Computed values

tin at the sigma-3 (110) CSL twist boundary of body-centred cubic Mo, one solute atom per 0.84 nm² by r2SCAN (remark: this method missed its lab check) => segregation energy at the most stable site, relative to a substitutional site in bulk Mo (negative = favorable segregation) -0.14 eV